With DFT (r2SCAN), we obtain for Mg₂TiO₄ (magnesium titanium oxide) in Imma, #74 a calculated smallest direct gap of 3.812 eV. Calculations on InGaAl₈As₄P₆ in Pm, #6 (-1.5% equibiaxial strain in (001)) with DFT (r2SCAN) yield a calculated smallest direct gap of 1.574 eV.